First-principles data

Compound & Space group & Case & Functional & Remark & Result & experiment \\
\hline
Ba2V3HP6O22 & P-1 & - & r2SCAN+U & the magnetic order is undecided & largest local moment 1.54 μB; volume magnetization μ$_{0M}$ 0.16 T; lowest energy among non-FM spin configurations, referenced to FM 0.0 meV per magnetic atom & - \\
IrMgB & #180 & element: Mg & PET-MAD, harmonic (on a structure that the potential relaxed and DFT didn't) & - & MLIP-predicted lowest ω$_{opt}$(Γ) (< 0 if imaginary) -6 cm^-1; MLIP highest zone-center phonon frequency without the non-analytical correction 694 cm^-1; lowest vibrational wavenumber among modes that double the unit cell (machine-learned force field, negative when imaginary) -8 cm^-1; most negative phonon frequency (MLIP, 0 if no imaginary modes) -8 cm^-1; MLIP maximum phonon frequency 718 cm^-1 & - \\
KV$_{3}$O$_{12}$Se$_{2}$ & #173 & - & r2SCAN+rVV10 & - & ρ$_{calc}$ 3.71 g/cm^3; signed distance to the hull of all other phases (positive above) -13 meV atom⁻¹; cohesive energy (E$_{coh}$) 5.05 eV/atom & - \\
Ba$_{2}$CuP$_{2}$O$_{8}$ & #12 & - & DFT-r2SCAN & - & largest local moment 0.68 μB; volume magnetization μ$_{0M}$ 0.00 T; lowest energy among non-FM spin configurations, referenced to FM -15 meV per magnetic atom & - \\
L10 Ni2FeGa & I4/mmm & - & DFT-PBE & - & net magnetization 0.8 μB/atom & Ni2FeGa (orthorhombic martensite): saturation moment per atom = 0.792 μB (5 K) \\
CuMnTi$_{2}$ & #225 & - & DFT-r2SCAN & - & net magnetization 0.0 μB/atom & - \\
Re4Pt5Pb & Cmmm & - & DFT-PBE & - & ρ$_{calc}$ 19.76 g/cm^3; signed distance to the hull of all other phases (positive above) 112 meV atom⁻¹; cohesive energy (E$_{coh}$) 6.26 eV/atom; N(E$_{F}$) 0.56 per eV per atom & - \\
tellurium dioxide & #4 & - & DFT-r2SCAN & - & net magnetization 0.0 μB/atom & - \\